Task: estimate the r²SCAN result for PdTi2Si2 (space group C2/m).
Answer: titanium 3d density of states at the Fermi energy per eV per titanium atom 1.08, palladium 4d density of states at the Fermi energy per eV per palladium atom 0.18 and silicon 3p density of states at the Fermi energy per eV per silicon atom 0.12

Q: What does r2SCAN+rVV10 give for PtBiAgTe3 (space group Pnma)?
A: The silver 4d density of states at the Fermi energy per eV per silver atom is 0.052, the bismuth 6s density of states at the Fermi energy per eV per bismuth atom is 0.005, the bismuth 6p density of states at the Fermi energy per eV per bismuth atom is 0.29, the platinum 5d density of states at the Fermi energy per eV per platinum atom is 0.073, the tellurium 5s density of states at the Fermi energy per eV per tellurium atom is 0.014 and the tellurium 5p density of states at the Fermi energy per eV per tellurium atom is 0.17.

Task: estimate the r²SCAN result for ZnIn5S8 (space group F-43m).
Answer: zinc 3d density of states at the Fermi energy per eV per zinc atom 0.002, indium 5s density of states at the Fermi energy per eV per indium atom 0.23, indium 5p density of states at the Fermi energy per eV per indium atom 0.070 and sulfur 3p density of states at the Fermi energy per eV per sulfur atom 0.10

Task: estimate the r2SCAN+U result for Ag4Co2F9 (space group C2/c).
Answer: silver 4d density of states at the Fermi energy per eV per silver atom 0.58, cobalt 3d density of states at the Fermi energy per eV per cobalt atom 1.20 and fluorine 2p density of states at the Fermi energy per eV per fluorine atom 0.15

Q: What does r²SCAN give for Ni5ZnGa2 (space group Cmmm)?
A: The nickel 3d density of states at the Fermi energy per eV per nickel atom is 0.32, the zinc 3d density of states at the Fermi energy per eV per zinc atom is 0.005, the gallium 4s density of states at the Fermi energy per eV per gallium atom is 0.068 and the gallium 4p density of states at the Fermi energy per eV per gallium atom is 0.11.

Task: estimate the r²SCAN result for Ni17Lu2 (space group P63/mmc).
Answer: lutetium 5d density of states at the Fermi energy per eV per lutetium atom 0.21, lutetium 4f density of states at the Fermi energy per eV per lutetium atom 0.002 and nickel 3d density of states at the Fermi energy per eV per nickel atom 1.01

Task: estimate the r²SCAN result for PtZr3C (space group Cmcm).
Answer: zirconium 4d density of states at the Fermi energy per eV per zirconium atom 0.62, platinum 5d density of states at the Fermi energy per eV per platinum atom 0.21 and carbon 2p density of states at the Fermi energy per eV per carbon atom 0.084

Q: What does r²SCAN give for AuPdTi3 (space group I4mm)?
A: The titanium 3d density of states at the Fermi energy per eV per titanium atom is 0.59, the palladium 4d density of states at the Fermi energy per eV per palladium atom is 0.12 and the gold 5d density of states at the Fermi energy per eV per gold atom is 0.051.

Task: estimate the r2SCAN+rVV10 result for Bi2AgCa (space group P4/nmm).
Answer: calcium 3d density of states at the Fermi energy per eV per calcium atom 0.29, silver 4d density of states at the Fermi energy per eV per silver atom 0.078, bismuth 6s density of states at the Fermi energy per eV per bismuth atom 0.021 and bismuth 6p density of states at the Fermi energy per eV per bismuth atom 0.62

Task: estimate the r²SCAN result for ordered Zr0.8Ti0.2In (space group P4/mmm).
Answer: zirconium 4d density of states at the Fermi energy per eV per zirconium atom 0.85, titanium 3d density of states at the Fermi energy per eV per titanium atom 0.82, indium 5s density of states at the Fermi energy per eV per indium atom 0.020 and indium 5p density of states at the Fermi energy per eV per indium atom 0.16

Q: What does r²SCAN give for Ga3Au2Ca (space group C2/m)?
A: The calcium 3d density of states at the Fermi energy per eV per calcium atom is 0.33, the gold 5d density of states at the Fermi energy per eV per gold atom is 0.074, the gallium 4s density of states at the Fermi energy per eV per gallium atom is 0.058 and the gallium 4p density of states at the Fermi energy per eV per gallium atom is 0.38.

Task: estimate the r2SCAN+rVV10 result for 1T-NbTe2 (space group P-3m1).
Answer: niobium 4d density of states at the Fermi energy per eV per niobium atom 1.16, tellurium 5s density of states at the Fermi energy per eV per tellurium atom 0.013 and tellurium 5p density of states at the Fermi energy per eV per tellurium atom 0.24

Q: What does r²SCAN give for MnRh3H4 (space group Pm-3m)?
A: The manganese 3d density of states at the Fermi energy per eV per manganese atom is 0.099, the rhodium 4d density of states at the Fermi energy per eV per rhodium atom is 0.51 and the hydrogen 1s density of states at the Fermi energy per eV per hydrogen atom is 0.027.

Task: estimate the r²SCAN result for Zr5AgSn3 (space group P63/mcm).
Answer: zirconium 4d density of states at the Fermi energy per eV per zirconium atom 1.05, silver 4d density of states at the Fermi energy per eV per silver atom 0.041, tin 5s density of states at the Fermi energy per eV per tin atom 0.016 and tin 5p density of states at the Fermi energy per eV per tin atom 0.11

Task: estimate the r²SCAN result for Zn3Au9Mg2 (space group C222).
Answer: gold 5d density of states at the Fermi energy per eV per gold atom 0.061 and zinc 3d density of states at the Fermi energy per eV per zinc atom 0.006

Task: estimate the r²SCAN result for Zr3Si (space group Pnma).
Answer: zirconium 4d density of states at the Fermi energy per eV per zirconium atom 0.95 and silicon 3p density of states at the Fermi energy per eV per silicon atom 0.13

Q: What does r²SCAN give for GaAu3Y4 (space group Pmm2)?
A: The yttrium 4d density of states at the Fermi energy per eV per yttrium atom is 0.86, the gold 5d density of states at the Fermi energy per eV per gold atom is 0.051, the gallium 4s density of states at the Fermi energy per eV per gallium atom is 0.014 and the gallium 4p density of states at the Fermi energy per eV per gallium atom is 0.65.

Task: estimate the r²SCAN result for LaYInGa (space group P4mm).
Answer: lanthanum 5d density of states at the Fermi energy per eV per lanthanum atom 0.78, lanthanum 4f density of states at the Fermi energy per eV per lanthanum atom 0.13, yttrium 4d density of states at the Fermi energy per eV per yttrium atom 0.59, indium 5s density of states at the Fermi energy per eV per indium atom 0.054, indium 5p density of states at the Fermi energy per eV per indium atom 0.33 and gallium 4s density of states at the Fermi energy per eV per gallium atom 0.057

Q: What does r2SCAN+rVV10 give for PaHCl2 (space group P63/mmc)?
A: The protactinium 6d density of states at the Fermi energy per eV per protactinium atom is 0.051, the protactinium 5f density of states at the Fermi energy per eV per protactinium atom is 0.089, the hydrogen 1s density of states at the Fermi energy per eV per hydrogen atom is 0.00 and the chlorine 3p density of states at the Fermi energy per eV per chlorine atom is 0.002.

Q: What does r²SCAN give for Co2YBP (space group I4mm)?
A: The yttrium 4d density of states at the Fermi energy per eV per yttrium atom is 0.43, the cobalt 3d density of states at the Fermi energy per eV per cobalt atom is 0.53, the boron 2p density of states at the Fermi energy per eV per boron atom is 0.067 and the phosphorus 3p density of states at the Fermi energy per eV per phosphorus atom is 0.24.

Q: What does r²SCAN give for Sc8As4Se3 (space group C2/m)?
A: The scandium 3d density of states at the Fermi energy per eV per scandium atom is 0.78, the arsenic 4s density of states at the Fermi energy per eV per arsenic atom is 0.002, the arsenic 4p density of states at the Fermi energy per eV per arsenic atom is 0.065 and the selenium 4p density of states at the Fermi energy per eV per selenium atom is 0.062.

Task: estimate the r²SCAN result for Rh7La2 (space group P63/mmc).
Answer: lanthanum 5d density of states at the Fermi energy per eV per lanthanum atom 0.31, lanthanum 4f density of states at the Fermi energy per eV per lanthanum atom 0.054 and rhodium 4d density of states at the Fermi energy per eV per rhodium atom 1.01

Task: estimate the r²SCAN result for BiSn2Sc5 (space group I4/mcm).
Answer: scandium 3d density of states at the Fermi energy per eV per scandium atom 1.07, tin 5s density of states at the Fermi energy per eV per tin atom 0.007, tin 5p density of states at the Fermi energy per eV per tin atom 0.20, bismuth 6s density of states at the Fermi energy per eV per bismuth atom 0.004 and bismuth 6p density of states at the Fermi energy per eV per bismuth atom 0.050

Q: What does r²SCAN give for Ga5CuPtBa (space group Imm2)?
A: The barium 5d density of states at the Fermi energy per eV per barium atom is 0.33, the platinum 5d density of states at the Fermi energy per eV per platinum atom is 0.25, the copper 3d density of states at the Fermi energy per eV per copper atom is 0.13, the gallium 4s density of states at the Fermi energy per eV per gallium atom is 0.082 and the gallium 4p density of states at the Fermi energy per eV per gallium atom is 0.28.

Q: What does r²SCAN give for Co2Al3 (space group I4/mmm)?
A: The cobalt 3d density of states at the Fermi energy per eV per cobalt atom is 0.27 and the aluminum 3p density of states at the Fermi energy per eV per aluminum atom is 0.15.

Task: estimate the r²SCAN result for Ga5Au7La (space group Imm2).
Answer: lanthanum 5d density of states at the Fermi energy per eV per lanthanum atom 0.46, lanthanum 4f density of states at the Fermi energy per eV per lanthanum atom 0.068, gold 5d density of states at the Fermi energy per eV per gold atom 0.069, gallium 4s density of states at the Fermi energy per eV per gallium atom 0.072 and gallium 4p density of states at the Fermi energy per eV per gallium atom 0.20

Task: estimate the r²SCAN result for ordered GeSe0.8S0.2 (space group C2/m).
Answer: germanium 4s density of states at the Fermi energy per eV per germanium atom 0.00, germanium 4p density of states at the Fermi energy per eV per germanium atom 0.001, selenium 4p density of states at the Fermi energy per eV per selenium atom 0.00 and sulfur 3p density of states at the Fermi energy per eV per sulfur atom 0.00

Task: estimate the r²SCAN result for Mg3NaRb4F12 (space group Im-3m).
Answer: fluorine 2p density of states at the Fermi energy per eV per fluorine atom 1.08

Q: What does r²SCAN give for AlScY (space group Cmcm)?
A: The yttrium 4d density of states at the Fermi energy per eV per yttrium atom is 0.88, the scandium 3d density of states at the Fermi energy per eV per scandium atom is 0.97 and the aluminum 3p density of states at the Fermi energy per eV per aluminum atom is 0.32.

Task: estimate the r²SCAN result for Rh4RuLa2B4 (space group Fmmm).
Answer: lanthanum 5d density of states at the Fermi energy per eV per lanthanum atom 0.24, lanthanum 4f density of states at the Fermi energy per eV per lanthanum atom 0.033, ruthenium 4d density of states at the Fermi energy per eV per ruthenium atom 0.16, rhodium 4d density of states at the Fermi energy per eV per rhodium atom 0.096 and boron 2p density of states at the Fermi energy per eV per boron atom 0.086

Task: estimate the r2SCAN+rVV10 result for ScY3Ba3Se8 (space group R-3m).
Answer: barium 5d density of states at the Fermi energy per eV per barium atom 0.47, yttrium 4d density of states at the Fermi energy per eV per yttrium atom 0.62, scandium 3d density of states at the Fermi energy per eV per scandium atom 0.65 and selenium 4p density of states at the Fermi energy per eV per selenium atom 0.042

Task: estimate the r²SCAN result for Rh3RuSc4 (space group Pmmm).
Answer: scandium 3d density of states at the Fermi energy per eV per scandium atom 0.25, ruthenium 4d density of states at the Fermi energy per eV per ruthenium atom 0.21 and rhodium 4d density of states at the Fermi energy per eV per rhodium atom 0.13